6H-BaRuO$_{3}$ in P6$_{3}$/mmc, Sn$_{Ru}$ (site 2 of 2), 1 out of 6 by MACE-MPA-0 (machine-learned potential) => substitutional energy -1.6 eV
beta-SeO$_{2}$ in Pmc2$_{1}$, Ir$_{Se}$ (site 2 of 2), 1 out of 8 by rVV10 => substitutional energy 2.0 eV
Pb5Sn2Se2Te5 in Cm, Ga substituting for Sn (next to 3 Se and 3 Te), 1 in 6 by HSE (remark: doubtful: it includes the strain energy of another functional's geometry) => substitutional energy 0.6 eV
In5Ga2P2As5 in Cm, S substituting for P (next to 1 Ga and 3 In), 1 in 6 by HSE => substitutional energy 0.2 eV
orthorhombic Sr$_{5}$Bi$_{3}$O in Fmmm, Sb$_{Bi}$ (9-fold site), 1 out of 12 by r²SCAN => substitutional energy -0.4 eV
rhombohedral Sb$_{2}$Se$_{2}$Te in R$\bar{3}$m, Ni$_{Sb}$, 1 out of 26 by r2SCAN+rVV10 => substitutional energy 0.6 eV
rhombohedral NiIn$_{2}$GeO$_{6}$ in R3, Ga$_{Ge}$, 1 out of 4 by r²SCAN => substitutional energy 0.6 eV
tetragonal Ta$_{2}$V$_{2}$GeSi in P4mm, Al$_{Ge}$, 1 out of 4 by r²SCAN => substitutional energy 0.6 eV
γ′-Cu$_{3}$Al, Ga$_{Cu}$ (site 1 of 2), 1 out of 24 by HSE => substitutional energy 0.0 eV
monoclinic RbKCuAs in P2$_{1}$/m, Cs$_{Rb}$, 1 out of 8 by vdW-DF2 (remark: doubtful: it includes the strain energy of another functional's geometry) => substitutional energy 0.0 eV
L12 TiIr$_{3}$, Mn$_{Ti}$, 1 out of 8 by GGA-PBEsol => substitutional energy 2.5 eV
rhombohedral In$_{6}$GaP$_{3}$As$_{4}$ in R3m, Te$_{As}$ (site 4 of 4), 1 out of 16 by HSE (remark: doubtful) => substitutional energy 0.8 eV
tetragonal Mo$_{10}$Si$_{5}$P in I422, As$_{Si}$ (next to 8 Mo and 2 P), 1 out of 15 by PET-MAD-S 1.6 (machine-learned potential) => substitutional energy 1.3 eV
rhombohedral La$_{8}$As$_{3}$Se$_{5}$ in R$\bar{3}$m, I$_{Se}$ (site 1 of 3), 1 out of 10 by GGA-PBEsol => substitutional energy 1.6 eV
orthorhombic RbFeS$_{2}$ in Immm, Mg$_{Fe}$, 1 out of 8 by DFT-LDA (remark: doubtful: it includes the strain energy of another functional's geometry) => substitutional energy 0.3 eV
Ta4SnC2As in P-6m2, Zr substituting for Ta (site 1 of 2), 1 in 16 by HSE => substitutional energy -0.9 eV
orthorhombic Ba$_{2}$Au$_{4}$Ga$_{3}$Sb in C222, K$_{Ba}$, 1 out of 6 by HSE => substitutional energy 1.5 eV
triclinic ordered AlP$_{0.5}$As$_{0.5}$ in P1, S$_{As}$ (site 4 of 4), 1 out of 8 by MACE-MPA-0 (machine-learned potential) => substitutional energy -0.9 eV
tetragonal Sc$_{2}$Ir$_{5}$P$_{2}$ in P4/mmm, Au$_{Ir}$ (14-fold site), 1 out of 20 by OFR2 (remark: doubtful: it includes the strain energy of another functional's geometry) => substitutional energy -0.1 eV
tetragonal Mn$_{2}$Ga$_{5}$ in P4/mbm, Cu$_{Mn}$, 1 out of 12 by r²SCAN => substitutional energy 1.0 eV
trigonal ZrIrAs in P31m, Si$_{As}$ (next to 3 Ir and 6 Zr), 1 out of 9 by DFT-LDA (remark: doubtful: it includes the strain energy of another functional's geometry) => substitutional energy -0.7 eV
Rb3NaW2O8 in P-3m1, Se substituting for O (2-fold site), 1 in 24 by HSE (remark: doubtful: it includes the strain energy of another functional's geometry) => substitutional energy 2.7 eV
orthorhombic TiSiC$_{2}$ in Pmc2$_{1}$, Sc$_{Ti}$, 1 out of 8 by GGA-PBEsol => substitutional energy 0.6 eV
A15 Nb$_{3}$Si in Pm$\bar{3}$n, As$_{Si}$, 1 out of 8 by SG4 (remark: doubtful: it includes the strain energy of another functional's geometry) => substitutional energy 0.0 eV
monoclinic Y$_{2}$O$_{3}$, Ta$_{Y}$ (site 2 of 3), 1 out of 18 by OFR2 (remark: doubtful: it includes the strain energy of another functional's geometry) => substitutional energy 5.0 eV
trigonal LiBa$_{3}$Ta$_{2}$O$_{9}$ in P$\bar{3}$m1, Ru$_{Ta}$, 1 out of 6 by BEEF-vdW (remark: doubtful: it includes the strain energy of another functional's geometry) => substitutional energy 5.7 eV
W in Im-3m, Li substituting for W, 1 in 32 by r2SCAN+SOC => substitutional energy 1.6 eV
cubic Ti$_{2}$PdZn in F$\bar{4}$3m, Mn$_{Ti}$ (next to 4 Pd and 4 Ti), 1 out of 16 by GGA-PBEsol => substitutional energy 0.6 eV
tetragonal Na$_{2}$CdSnS$_{4}$ in I$\bar{4}$, Sr$_{Na}$ (site 2 of 2), 1 out of 8 by r²SCAN => substitutional energy -0.7 eV
Hf2B3 in Cmcm, Al substituting for B (site 3 of 3), 1 in 30 by HSE (remark: doubtful: it includes the strain energy of another functional's geometry) => substitutional energy 2.5 eV
tetragonal Nb$_{5}$Se$_{4}$ in I4/m, Co$_{Nb}$ (12-fold site), 1 out of 15 by r2SCAN+rVV10 => substitutional energy 1.2 eV
TaIr in Pmma, Mg substituting for Ir (site 1 of 2), 1 in 12 by GGA-PBEsol => substitutional energy 2.2 eV